- cleavage of CO2* into CO* and O* on Ir(211) with 9.1 CO per nm² preadsorbed, in-plane cell area 1.09 nm²: harmonic transition-state theory on r²SCAN+rVV10//rev-vdW-DF2 (remark: the same calculation in rev-vdW-DF2 missed its lab check on clean surfaces' barriers) decadic logarithm of the forward rate coefficient in s⁻¹ at 200 °C 1.2, decadic logarithm of the forward rate coefficient in s⁻¹ at 300 °C 2.9, decadic logarithm of the forward rate coefficient in s⁻¹ at 400 °C 4.1, common logarithm of the rate constant of the back reaction in s⁻¹ per site, at 300 °C and unit coverages 6.2, log10(sr) at 300 °C, with sr the reactive sticking coefficient without blocking by the layer -9.3
- H2O* + Cl* → HCl* + OH* over Mo(110) at an Cl precoverage of 5.3 per nm², in-plane cell area 1.12 nm²: harmonic transition-state theory on RPBE//rev-vdW-DF2 (remark: the layer rearranges into a higher form than its reference, and a lower one may exist; the saddle has no imaginary mode on a rigid slab) log10 of the forward rate constant in s⁻¹ at 200 °C, per site at unit coverages 4.3, log10 of the forward rate constant in s⁻¹ at 300 °C, per site at unit coverages 5.9, log10 of the forward rate constant in s⁻¹ at 400 °C, per site at unit coverages 6.9
- RhO(CH2CHCHCH2)* → Rh(CH2CHCHCH2)* + O* on Rh(100): harmonic transition-state theory on RPBE//rev-vdW-DF2 decadic logarithm of the forward rate coefficient in s⁻¹ at 200 °C 12.2, decadic logarithm of the forward rate coefficient in s⁻¹ at 300 °C 12.4, decadic logarithm of the forward rate coefficient in s⁻¹ at 400 °C 12.5, common logarithm of the rate constant of the back reaction in s⁻¹ per site, at 300 °C and unit coverages 10.2
- SiF2I2* → SiF2I* + I* on Si/Ti-terminated Ti5Si3(0001): harmonic transition-state theory on rev-vdW-DF2 (remark: this method missed its lab check on barriers; the program warned about an electronic state; an adsorbate has partly split; it probably has a faster way to split) decadic logarithm of the forward rate coefficient in s⁻¹ at 200 °C 11.1, decadic logarithm of the forward rate coefficient in s⁻¹ at 300 °C 11.4, decadic logarithm of the forward rate coefficient in s⁻¹ at 400 °C 11.6
- reaction AlH3(N(CH3)3)* → AlH2(N(CH3)3)* + H* on Al-terminated D023-ZrAl3(110): harmonic transition-state theory on r²SCAN+rVV10//rev-vdW-DF2 (remark: the same calculation in rev-vdW-DF2 missed its lab check on barriers; only an estimate, as no saddle converged) decadic logarithm of the forward rate coefficient in s⁻¹ at 200 °C 11.9, decadic logarithm of the forward rate coefficient in s⁻¹ at 300 °C 12.0, decadic logarithm of the forward rate coefficient in s⁻¹ at 400 °C 12.1, common logarithm of the rate constant of the back reaction in s⁻¹ per site, at 300 °C and unit coverages 10.8, base-10 logarithm of the reactive sticking coefficient at 300 °C 0.0
- reaction Zr(cyclo[CCHCHCHCH])Cl3* → ZrCl3* + cyclo[CCHCHCHCH]* on Si-terminated ZrSi2(021) (axes c < a < b): harmonic transition-state theory on optB88-vdW//rev-vdW-DF2 (remark: the same calculation in rev-vdW-DF2 missed its lab check on barriers; close to its periodic image, so may depend on the cell's size; DFT didn't follow the whole path) decadic logarithm of the forward rate coefficient in s⁻¹ at 200 °C 2.9, decadic logarithm of the forward rate coefficient in s⁻¹ at 300 °C 4.5, decadic logarithm of the forward rate coefficient in s⁻¹ at 400 °C 5.6, common logarithm of the rate constant of the back reaction in s⁻¹ per site, at 300 °C and unit coverages 3.9
- reaction CH2NC* → CH2* + CN* on Al/Cu-terminated η2-CuAl(001) (axes b < c < a): harmonic transition-state theory on RPBE//rev-vdW-DF2 decadic logarithm of the forward rate coefficient in s⁻¹ at 200 °C 3.8, decadic logarithm of the forward rate coefficient in s⁻¹ at 300 °C 5.7, decadic logarithm of the forward rate coefficient in s⁻¹ at 400 °C 7.0, common logarithm of the rate constant of the back reaction in s⁻¹ per site, at 300 °C and unit coverages -3.2
- dissociation of adsorbed SiHCl into adsorbed SiCl and H on Co/Si-terminated CoSi(100) at a preadsorbed Si coverage of 13.7 nm⁻², in-plane cell area 1.17 nm²: harmonic transition-state theory on rev-vdW-DF2 (remark: this method missed its lab check on clean surfaces' barriers; the surface itself rearranges) decadic logarithm of the forward rate coefficient in s⁻¹ at 200 °C 9.3, decadic logarithm of the forward rate coefficient in s⁻¹ at 300 °C 9.9, decadic logarithm of the forward rate coefficient in s⁻¹ at 400 °C 10.4, common logarithm of the rate constant of the back reaction in s⁻¹ per site, at 300 °C and unit coverages 4.1
- decomposition of RuCl4* to RuCl3* + Cl* on Ru/Si-terminated RuSi(110) in the CsCl structure type, preloaded with 6.2 Cl/nm², in-plane cell area 0.97 nm²: harmonic transition-state theory on RPBE//rev-vdW-DF2 (remark: the surface itself rearranges; the layer rearranges into a higher form than its reference, and a lower one may exist; an adsorbed state may be short-lived; the saddle has no imaginary mode on a rigid slab; the search may have missed a lower arrangement of the layer; may be too fast, as any rise to the separated fragments isn't counted; the reactant is unbound in this method, so this means little) decadic logarithm of the forward rate coefficient in s⁻¹ at 200 °C 13.0, decadic logarithm of the forward rate coefficient in s⁻¹ at 300 °C 13.1, decadic logarithm of the forward rate coefficient in s⁻¹ at 400 °C 13.1
- elementary step MoO2Cl2* → MoO2Cl* + Cl* on tetragonal MoSi2(112) (Si termination) with N(CH3)2 pre-adsorbed at 4.0 per nm², in-plane cell area 1.24 nm²: harmonic transition-state theory on r²SCAN+rVV10//rev-vdW-DF2 (remark: the same calculation in rev-vdW-DF2 missed its lab check on clean surfaces' barriers; the surface itself rearranges; it may split as it lands; the saddle has no imaginary mode on a rigid slab; may be too fast, as any rise to the separated fragments isn't counted) decadic logarithm of the forward rate coefficient in s⁻¹ at 200 °C 10.0, decadic logarithm of the forward rate coefficient in s⁻¹ at 300 °C 10.5, decadic logarithm of the forward rate coefficient in s⁻¹ at 400 °C 10.8
- the reaction Ru(Me-amd)2(CO)2* → Ru(Me-amd)(CO)2* + Me-amd* on Ru(0001) precovered with 4.4 C2H5 per nm², 1.59 nm² cell, Me-amd: N,N'-dimethylacetamidinate: harmonic transition-state theory on optB88-vdW//rev-vdW-DF2 (remark: the same calculation in rev-vdW-DF2 missed its lab check on clean surfaces' barriers; the layer rearranges into a higher form than its reference, and a lower one may exist; the search may have missed a lower arrangement of the layer; DFT didn't follow the whole path; may be too fast, as any rise to the separated fragments isn't counted) decadic logarithm of the forward rate coefficient in s⁻¹ at 200 °C 10.3, decadic logarithm of the forward rate coefficient in s⁻¹ at 300 °C 10.9, decadic logarithm of the forward rate coefficient in s⁻¹ at 400 °C 11.3, log10(sr) at 300 °C, with sr the reactive sticking coefficient without blocking by the layer 0.0
- reaction Ni(tmeda)Cl2* → Ni(tmeda)Cl* + Cl* on Ni/Si-terminated NiSi(010) (axes b < a < c), tmeda: tetramethylethylenediamine: harmonic transition-state theory on r²SCAN+rVV10//rev-vdW-DF2 (remark: the same calculation in rev-vdW-DF2 missed its lab check on barriers; may be bound too weakly, as this method favours another spin; the barrier may be too low, as DFT didn't follow the whole path; it probably has a faster way to split) decadic logarithm of the forward rate coefficient in s⁻¹ at 200 °C 12.1, decadic logarithm of the forward rate coefficient in s⁻¹ at 300 °C 12.3, decadic logarithm of the forward rate coefficient in s⁻¹ at 400 °C 12.3, common logarithm of the rate constant of the back reaction in s⁻¹ per site, at 300 °C and unit coverages 4.5, base-10 logarithm of the reactive sticking coefficient at 300 °C 0.0
- reaction NiH(tmeda)Cl* → Ni(tmeda)Cl* + H* on Al-terminated Ni2Al3(10-11), tmeda: tetramethylethylenediamine: harmonic transition-state theory on rev-vdW-DF2 (remark: this method missed its lab check on barriers) decadic logarithm of the forward rate coefficient in s⁻¹ at 200 °C 8.5, decadic logarithm of the forward rate coefficient in s⁻¹ at 300 °C 9.4, decadic logarithm of the forward rate coefficient in s⁻¹ at 400 °C 10.0, common logarithm of the rate constant of the back reaction in s⁻¹ per site, at 300 °C and unit coverages 8.4
- splitting of surface-bound C2H6 into 2 surface-bound CH3 fragments on silicon-terminated Mo5Si3(110): harmonic transition-state theory on r²SCAN+rVV10//rev-vdW-DF2 (remark: the same calculation in rev-vdW-DF2 missed its lab check on barriers) decadic logarithm of the forward rate coefficient in s⁻¹ at 200 °C -13.3, decadic logarithm of the forward rate coefficient in s⁻¹ at 300 °C -8.8, decadic logarithm of the forward rate coefficient in s⁻¹ at 400 °C -5.6, common logarithm of the rate constant of the back reaction in s⁻¹ per site, at 300 °C and unit coverages -10.3, base-10 logarithm of the reactive sticking coefficient at 300 °C -20.4
- reaction AlH2(EtCp)* → AlH(EtCp)* + H* on Al/Ru-terminated RuAl(110): harmonic transition-state theory on optB88-vdW//rev-vdW-DF2 (remark: the same calculation in rev-vdW-DF2 missed its lab check on barriers; an adsorbate's ring lies on the surface, and has nearly left its metal) decadic logarithm of the forward rate coefficient in s⁻¹ at 200 °C 12.2, decadic logarithm of the forward rate coefficient in s⁻¹ at 300 °C 12.4, decadic logarithm of the forward rate coefficient in s⁻¹ at 400 °C 12.5
- the reaction H2* → 2 H* on Si-terminated tetragonal WSi2(112) precovered with 9.6 Cl per nm², 1.24 nm² cell: harmonic transition-state theory on r²SCAN+rVV10//rev-vdW-DF2 (remark: the same calculation in rev-vdW-DF2 missed its lab check on clean surfaces' barriers; a stray imaginary mode, so a lower structure may lie near; the surface itself rearranges; the layer rearranges into a lower form than its reference; the barrier may be far too high, as the path may not begin at the reactant's lowest pose; the saddle has no imaginary mode on a rigid slab; counts from the reactant's rearranged layer; the search may have missed a lower arrangement of the layer; may include a further rebuilding of the surface; DFT didn't follow the whole path) decadic logarithm of the forward rate coefficient in s⁻¹ at 200 °C 3.3, decadic logarithm of the forward rate coefficient in s⁻¹ at 300 °C 4.3, decadic logarithm of the forward rate coefficient in s⁻¹ at 400 °C 5.1
- the reaction NiCl2* + B* → NiCl* + BCl* on Ni(111): harmonic transition-state theory on rev-vdW-DF2 (remark: this method missed its lab check on barriers; the saddle is only one stage's, and another may be higher; a lower path, on which other bonds change too, may exist; DFT didn't follow the whole path) log10 of the forward rate constant in s⁻¹ at 200 °C, per site at unit coverages 7.3, log10 of the forward rate constant in s⁻¹ at 300 °C, per site at unit coverages 8.2, log10 of the forward rate constant in s⁻¹ at 400 °C, per site at unit coverages 8.8, common logarithm of the rate constant of the back reaction in s⁻¹ per site, at 300 °C and unit coverages 5.0
- CH2CCHC* → CH2CCC* + H* on Co/Si-terminated CoSi2(110): harmonic transition-state theory on r²SCAN+rVV10//rev-vdW-DF2 (remark: the same calculation in rev-vdW-DF2 missed its lab check on barriers) decadic logarithm of the forward rate coefficient in s⁻¹ at 200 °C 4.1, decadic logarithm of the forward rate coefficient in s⁻¹ at 300 °C 5.7, decadic logarithm of the forward rate coefficient in s⁻¹ at 400 °C 6.9, common logarithm of the rate constant of the back reaction in s⁻¹ per site, at 300 °C and unit coverages 7.8
- reaction Rh(CH2CHCH2)(CO)2* → Rh(CH2CHCH2)(CO)* + CO* on Si-terminated MnP-type RhSi(011) (axes b < a < c) precovered with 7.6 I per nm², in-plane cell area 1.58 nm²: harmonic transition-state theory on optB88-vdW//rev-vdW-DF2 (remark: the same calculation in rev-vdW-DF2 missed its lab check on clean surfaces' barriers; an adsorbed state may be short-lived; may be too fast, as any rise to the separated fragments isn't counted) decadic logarithm of the forward rate coefficient in s⁻¹ at 200 °C 2.1, decadic logarithm of the forward rate coefficient in s⁻¹ at 300 °C 4.1, decadic logarithm of the forward rate coefficient in s⁻¹ at 400 °C 5.6
- splitting of Al(CH3)Cl2* into co-products AlCl2* and CH3* on the (0001) face of cobalt: harmonic transition-state theory on RPBE//rev-vdW-DF2 (remark: a bond is so stretched that an adsorbate may be little more than its pieces; the barrier may be far too high, as the path may not begin at the reactant's lowest pose; no saddle, as the path falls straight to the products) decadic logarithm of the forward rate coefficient in s⁻¹ at 200 °C 8.3, decadic logarithm of the forward rate coefficient in s⁻¹ at 300 °C 8.9, decadic logarithm of the forward rate coefficient in s⁻¹ at 400 °C 9.3
- reaction Al(CH3CH(CH2)CH3)Cl* → Al(CH3CH(CH2)CH3)* + Cl* on Al/Cu-terminated θ-CuAl2(101): harmonic transition-state theory on optB88-vdW//rev-vdW-DF2 (remark: the same calculation in rev-vdW-DF2 missed its lab check on barriers) decadic logarithm of the forward rate coefficient in s⁻¹ at 200 °C 8.8, decadic logarithm of the forward rate coefficient in s⁻¹ at 300 °C 9.5, decadic logarithm of the forward rate coefficient in s⁻¹ at 400 °C 10.0, common logarithm of the rate constant of the back reaction in s⁻¹ per site, at 300 °C and unit coverages 10.6
- elementary reaction AlH2(Cp)* → AlH2* + (Cp)* at the Al/Co-terminated (110) face of CoAl: harmonic transition-state theory on RPBE//rev-vdW-DF2 (remark: an adsorbate's ring lies on the surface, and has nearly left its metal; the program warned about an electronic state) decadic logarithm of the forward rate coefficient in s⁻¹ at 200 °C 8.4, decadic logarithm of the forward rate coefficient in s⁻¹ at 300 °C 9.3, decadic logarithm of the forward rate coefficient in s⁻¹ at 400 °C 9.9
- CH3OH(ads) → CH3(ads) + OH(ads) on HfSi(210) (Si termination, cell axes b < c < a): harmonic transition-state theory on RPBE//rev-vdW-DF2 decadic logarithm of the forward rate coefficient in s⁻¹ at 200 °C 2.5, decadic logarithm of the forward rate coefficient in s⁻¹ at 300 °C 4.6, decadic logarithm of the forward rate coefficient in s⁻¹ at 400 °C 6.1, common logarithm of the rate constant of the back reaction in s⁻¹ per site, at 300 °C and unit coverages -1.7, base-10 logarithm of the reactive sticking coefficient at 300 °C -6.6
- elementary step SiH3CH3* → CH3* + SiH3* on the Si-terminated C54-TiSi2(111) slab bearing 8.8 additional Si adatoms per nm², in-plane cell area 1.36 nm²: harmonic transition-state theory on optB88-vdW//rev-vdW-DF2 (remark: the same calculation in rev-vdW-DF2 missed its lab check on clean surfaces' barriers) decadic logarithm of the forward rate coefficient in s⁻¹ at 200 °C -6.5, decadic logarithm of the forward rate coefficient in s⁻¹ at 300 °C -3.4, decadic logarithm of the forward rate coefficient in s⁻¹ at 400 °C -1.2, common logarithm of the rate constant of the back reaction in s⁻¹ per site, at 300 °C and unit coverages -7.2, base-10 logarithm of the reactive sticking coefficient at 300 °C -15.1